Computed values

We ran r²SCAN on Cu2 In5 Sc4 [P2/m] and found that its first-step mass gain due to Al uptake is 3.1 %.
When Cc Cu2SiS3(010) on R-3m GeSb2Te4(0001) is calculated with r²SCAN+rVV10 with HSE06 band edges, the valence band lineup (Cu2SiS3 measured from GeSb2Te4) is -0.761 eV and the conduction band lineup (Cu2SiS3 measured from GeSb2Te4) is 1.52 eV.
We ran HSE06 with r²SCAN's spin-orbit shift on HfNCl/SnS2 bilayer and found that its calculated bandgap of SnS2 is 2.46 eV and its calculated bandgap of HfNCl is 3.37 eV.
We ran r²SCAN+rVV10 on a Cu3AsS4 (110)/SnO2 (100) junction and found that its work of separation per unit area is 0.442 J/m^2, its minimum interfacial distance is 2.04 angstrom and its interface dipole Δ is -0.959 eV.